r2SCAN+rVV10 run on standard-density a-SiO2 network prepared by the bond-switch technique, reaction Si-O + HCl → Si-Cl + H-O of one molecule with one Si-O bond, initial state with the molecule next to one 1.64 Å bond chosen for a low-lying TS, where the attacked Si has 4 O neighbors and the leaving O has 2 Si, at 113° to that bond (remark: the glass is a bond-switching model) finished: Si(attacked)–O(leaving) distance = 1.65 Å, distance from the molecule-derived Cl to the attacked Si site = 3.54 Å, distance between the Cl of the molecule and the transferred H = 1.29 Å, O(leaving)–H(transferred) distance = 2.75 Å
r2SCAN+rVV10 run on BPSG oxide with atomic ratios B/Si = 3/14 and P/Si = 2/14 (simulation cell Si28B6P4O75), reaction Si-O + HCl → Si-Cl + H-O of one molecule with one Si-O bond, transition structure for scission of a representative 1.61 Å bond in a 147° Si–O–Si bridge, target Si bound to 4 O, departing O to 2 Si (remark: the glass is a bond-switching model; the highest of 2 saddles) finished: Si(attacked)–O(leaving) distance = 1.89 Å, distance from the molecule-derived Cl to the attacked Si site = 2.23 Å, distance between the Cl of the molecule and the transferred H = 2.30 Å, O(leaving)–H(transferred) distance = 0.98 Å
r2SCAN+rVV10 run on carbon-doped oxide (SiCOH) with one CH3 per Si (amorphous Si22C22O33H66 model), reaction Si-O + H2S → Si-SH + H-O of one molecule with one Si-O bond, one 1.63 Å bond screened for a low transition-state energy, first shell of attacked Si: 3 O and 1 C, of leaving O: 2 Si at 132° from the bond, molecule at the site but not yet reacted (remark: the glass is a bond-switching model) finished: Si(attacked)–O(leaving) distance = 1.64 Å, distance from the molecule-derived S to the attacked Si site = 3.97 Å, distance between the S of the molecule and the transferred H = 1.35 Å, O(leaving)–H(transferred) distance = 2.12 Å
r2SCAN+rVV10 run on OSG (SiCOH) with one methyl group per three Si atoms (modeled as Si30C10O55H30), reaction Si-O + H2S → Si-SH + H-O of one molecule with one Si-O bond, reacted configuration for one typical 1.62 Å bond, starting first shell of attacked Si: 4 O, of departing O: 2 Si, starting angle at O 136° (remark: the glass is a bond-switching model) finished: Si(attacked)–O(leaving) distance = 3.11 Å, distance from the molecule-derived S to the attacked Si site = 2.11 Å, distance between the S of the molecule and the transferred H = 3.41 Å, O(leaving)–H(transferred) distance = 0.98 Å
r2SCAN+rVV10 run on porous organosilicate glass (SiCOH) with a CH3:Si ratio of 2:3 (Si27C18O45H54 model), reaction Si-O + H2S → Si-SH + H-O of one molecule with one Si-O bond, at the top of the barrier, where Si bonded to 3 O and 1 C is attacked and O bonded to 2 Si (bond angle 144°) leaves, for one 1.63 Å bond chosen for a low TS (remark: the glass is a bond-switching model) finished: Si(attacked)–O(leaving) distance = 1.92 Å, distance from the molecule-derived S to the attacked Si site = 2.43 Å, distance between the S of the molecule and the transferred H = 2.00 Å, O(leaving)–H(transferred) distance = 1.01 Å
r2SCAN+rVV10 run on boron-doped amorphous silica (4 B per 15 Si, Si30B8O72 supercell), reaction Si-O + NH3 → Si-NH2 + H-O of one molecule with one Si-O bond, at one 1.63 Å bond picked for a low transition state and for a low product, with the attacked Si bonded to 4 O, and the leaving O to 1 B and 1 Si at an angle of 137° to the bond, in the product (remark: the glass is a bond-switching model) finished: Si(attacked)–O(leaving) distance = 2.99 Å, distance from the molecule-derived N to the attacked Si site = 1.72 Å, distance between the N of the molecule and the transferred H = 1.71 Å, O(leaving)–H(transferred) distance = 1.00 Å
r2SCAN+rVV10 run on Si36O75H6 model of amorphous SiO2 with a 1:6 OH-to-Si ratio, reaction Si-O + CH3OH → Si-OCH3 + H-O of one molecule with one Si-O bond, in the product for a single 1.61 Å bond picked because its product lies low, with 4 O on the attacked Si and 2 Si on the leaving O at 141° to the bond (remark: the glass is a bond-switching model) finished: Si(attacked)–O(leaving) distance = 3.23 Å, distance from the molecule-derived O to the attacked Si site = 1.62 Å, distance between the O of the molecule and the transferred H = 3.12 Å, O(leaving)–H(transferred) distance = 0.97 Å